{"compound": "two-step (AB) thermal ALD of Ir on single-crystal Ir(111), A = Ir(CH2CHCH2)3, B = H2O2", "system": "doses: 10 Pa for 2 s then 100 Pa for 10 s, with 5 s purges", "method": "a mean-field microkinetic model on r²SCAN+rVV10//rev-vdW-DF2 (worse than guessing on published processes)", "remark": "this model missed its lab check; the precursor already loosens a ligand as it lands; the model has no sink for the precursor's carbon, so any that stays limits growth; self-limited growth, with solid C favoured", "net Ir loading per cycle at T = 100 °C [atoms/nm²]": 1.2}